{"formula": "Cu2MoO4", "sg": "#2", "xc": "r²SCAN", "volume per atom [Å3/atom]": 12.4}
{"formula": "Ag2In2GeS6", "sg": "#9", "xc": "r2SCAN+rVV10", "ΔE_f [eV atom⁻¹]": -0.52}
{"formula": "(110)-oriented Na2AuAs surface", "sg": "#63", "xc": "r2SCAN+rVV10", "surface formation energy [J/m²]": 0.53}
{"formula": "Nb4GaC2", "sg": "#63", "case": "dilute Cr impurity", "xc": "GGA-PBEsol", "Nb-site substitutional solution enthalpy of Cr [eV]": 0.66, "Nb-site substitutional solution enthalpy of Cr at solute saturation [eV]": 0.66, "relaxation volume of Cr on the Nb site [Å^3]": -5.4}